First-principles data

- Na2NbI6 in R-3: r2SCAN+rVV10 mean Bader basin volume (Na) 9.9 Å³, mean Bader basin volume (Nb) 15.3 Å³, mean Bader basin volume (I) 48.7 Å³
- monoclinic TlICl5 in No. 15: r2SCAN+rVV10 mean Bader basin volume (Tl) 23.5 Å³, mean Bader basin volume (I) 27.7 Å³, mean Bader basin volume (Cl) 31.3 Å³
- orthorhombic La3IrIn2 intermetallic in No. 65: DFT-r2SCAN mean Bader basin volume (La) 26.1 Å³, mean Bader basin volume (Ir) 31.7 Å³, mean Bader basin volume (In) 37.2 Å³
- tetragonal Fe2Rh5Zn intermetallic in No. 139: DFT-r2SCAN mean Bader basin volume (Fe) 9.9 Å³, mean Bader basin volume (Rh) 15.4 Å³, mean Bader basin volume (Zn) 10.6 Å³
- C7H5ClO2Os in P21/c: r2SCAN+rVV10 mean Bader basin volume (Os) 16.7 Å³, mean Bader basin volume (H) 5.7 Å³, mean Bader basin volume (C) 10.6 Å³, mean Bader basin volume (O) 19.3 Å³, mean Bader basin volume (Cl) 32.4 Å³
- orthorhombic N3H9WS4 in No. 62: r2SCAN+rVV10 mean Bader basin volume (W) 15.0 Å³, mean Bader basin volume (N) 13.6 Å³, mean Bader basin volume (H) 3.0 Å³, mean Bader basin volume (S) 32.2 Å³
- PmTbIn2Te4 in P2/m: r2SCAN+rVV10 mean Bader basin volume (Pm) 20.8 Å³, mean Bader basin volume (Tb) 18.7 Å³, mean Bader basin volume (In) 29.4 Å³, mean Bader basin volume (Te) 43.1 Å³
- triclinic C15H13FN2O3 in No. 2: r2SCAN+rVV10 mean Bader basin volume (C) 9.5 Å³, mean Bader basin volume (H) 5.5 Å³, mean Bader basin volume (O) 16.4 Å³, mean Bader basin volume (N) 11.8 Å³, mean Bader basin volume (F) 16.3 Å³
- triclinic C11H15NO5 in No. 2: r2SCAN+rVV10 mean Bader basin volume (C) 8.1 Å³, mean Bader basin volume (H) 6.5 Å³, mean Bader basin volume (O) 15.0 Å³, mean Bader basin volume (N) 10.8 Å³
- triclinic Ca4Mn3TiO10 (calcium manganese titanium oxide) in No. 1: r2SCAN+U mean Bader basin volume (Ca) 12.2 Å³, mean Bader basin volume (Mn) 9.9 Å³, mean Bader basin volume (Ti) 8.4 Å³, mean Bader basin volume (O) 14.6 Å³
- NaBa3NpO6 in R-3c: r2SCAN+U mean Bader basin volume (Na) 8.9 Å³, mean Bader basin volume (Ba) 24.9 Å³, mean Bader basin volume (Np) 14.5 Å³, mean Bader basin volume (O) 16.4 Å³
- monoclinic AgAl2O7B2 in No. 5: DFT-r2SCAN mean Bader basin volume (Ag) 15.4 Å³, mean Bader basin volume (Al) 3.6 Å³, mean Bader basin volume (B) 1.6 Å³, mean Bader basin volume (O) 17.0 Å³
- monoclinic Ca6Pt2N (calcium platinum nitride) in No. 14: DFT-r2SCAN mean Bader basin volume (Ca) 17.0 Å³, mean Bader basin volume (Pt) 54.8 Å³, mean Bader basin volume (N) 19.9 Å³
- monoclinic K3NbOHF7 in No. 15: DFT-r2SCAN mean Bader basin volume (K) 19.4 Å³, mean Bader basin volume (Nb) 9.0 Å³, mean Bader basin volume (O) 20.9 Å³, mean Bader basin volume (H) 0.8 Å³, mean Bader basin volume (F) 16.7 Å³
- rhombohedral indium(II) telluride (InTe) in No. 160: r2SCAN+rVV10 mean Bader basin volume (In) 27.6 Å³, mean Bader basin volume (Te) 43.9 Å³
- hexagonal MgRu6P4 (magnesium ruthenium phosphide) in No. 187: DFT-r2SCAN mean Bader basin volume (Mg) 5.7 Å³, mean Bader basin volume (Ru) 14.7 Å³, mean Bader basin volume (P) 13.8 Å³
- Ba5V5O14 in C2: r2SCAN+U mean Bader basin volume (Ba) 22.6 Å³, mean Bader basin volume (V) 7.8 Å³, mean Bader basin volume (O) 13.9 Å³
- tetragonal MgPd2Bi intermetallic in No. 123: DFT-r2SCAN mean Bader basin volume (Mg) 5.8 Å³, mean Bader basin volume (Pd) 22.7 Å³, mean Bader basin volume (Bi) 22.7 Å³
- Ag9ZnGa2 in P4/mmm: DFT-r2SCAN mean Bader basin volume (Ag) 17.4 Å³, mean Bader basin volume (Zn) 13.8 Å³, mean Bader basin volume (Ga) 15.6 Å³
- NiIrVS4 in Imma: DFT-r2SCAN mean Bader basin volume (Ni) 12.8 Å³, mean Bader basin volume (Ir) 15.4 Å³, mean Bader basin volume (V) 9.3 Å³, mean Bader basin volume (S) 19.7 Å³
- Sr2Pt3Si5 in Ibam: DFT-r2SCAN mean Bader basin volume (Sr) 16.6 Å³, mean Bader basin volume (Pt) 24.3 Å³, mean Bader basin volume (Si) 15.0 Å³
- 3R-Nb2CS2: r2SCAN+rVV10 mean Bader basin volume (Nb) 11.4 Å³, mean Bader basin volume (C) 12.0 Å³, mean Bader basin volume (S) 22.7 Å³
- La2Zn5Si3 in P-4m2: DFT-r2SCAN mean Bader basin volume (La) 22.3 Å³, mean Bader basin volume (Zn) 17.2 Å³, mean Bader basin volume (Si) 19.2 Å³
- hexagonal La2PdAuGe2 (lanthanum palladium gold germanide) in No. 187: DFT-r2SCAN mean Bader basin volume (La) 22.4 Å³, mean Bader basin volume (Pd) 23.5 Å³, mean Bader basin volume (Au) 26.7 Å³, mean Bader basin volume (Ge) 23.5 Å³
- Hf6PdC4 in Cmcm: DFT-r2SCAN mean Bader basin volume (Hf) 12.9 Å³, mean Bader basin volume (Pd) 25.2 Å³, mean Bader basin volume (C) 14.3 Å³
- Tl2HgGe2Cl6 in P-1: r2SCAN+rVV10 mean Bader basin volume (Tl) 32.0 Å³, mean Bader basin volume (Hg) 33.9 Å³, mean Bader basin volume (Ge) 18.8 Å³, mean Bader basin volume (Cl) 30.3 Å³
- orthorhombic NdOsO4 (neodymium osmium oxide) in No. 33: DFT-r2SCAN mean Bader basin volume (Nd) 16.3 Å³, mean Bader basin volume (Os) 10.9 Å³, mean Bader basin volume (O) 12.6 Å³
- orthorhombic W3Mo2Cr intermetallic in No. 65: DFT-r2SCAN mean Bader basin volume (W) 16.6 Å³, mean Bader basin volume (Mo) 14.8 Å³, mean Bader basin volume (Cr) 11.2 Å³
- AcTeCl in P4/nmm: r2SCAN+rVV10 mean Bader basin volume (Ac) 24.8 Å³, mean Bader basin volume (Te) 42.7 Å³, mean Bader basin volume (Cl) 25.0 Å³
- rhombohedral Sc2Mg3Ag3 intermetallic in No. 160: DFT-r2SCAN mean Bader basin volume (Sc) 13.0 Å³, mean Bader basin volume (Mg) 8.7 Å³, mean Bader basin volume (Ag) 34.8 Å³
- rhombohedral LiMoO2 (lithium molybdenum oxide) in No. 166: r2SCAN+U mean Bader basin volume (Li) 3.1 Å³, mean Bader basin volume (Mo) 11.8 Å³, mean Bader basin volume (O) 12.9 Å³
- orthorhombic Mg2NiZn2 intermetallic in No. 72: DFT-r2SCAN mean Bader basin volume (Mg) 7.3 Å³, mean Bader basin volume (Ni) 18.4 Å³, mean Bader basin volume (Zn) 23.9 Å³